{"compound": "BaSb2B2O7", "space_group": "R32", "method": "r2SCAN", "frequency of the lowest Γ-point optical mode (negative values denote imaginary frequencies) [cm^-1]": 67.94}
{"compound": "NaCl-type AlAs", "method": "PBEsol", "average DOS within approximately ±0.2 eV of the Fermi level [states/eV per atom]": 0.395, "Fermi velocity averaged over the Fermi surface [10⁵ m/s]": 7.581, "energy difference ΔE with respect to the zincblende phase [meV atom⁻¹]": 202.0}
{"compound": "NaBiHf2O6", "space_group": "Imm2", "method": "PBEsol", "remark": "without LO-TO splitting", "maximum zone-center phonon frequency (no LO-TO splitting) [cm^-1]": 785}
{"compound": "Mg2Ta2O7", "space_group": "C2/m", "method": "MS2", "computed smallest valence-to-conduction band gap at the same k-point [eV]": 4.229}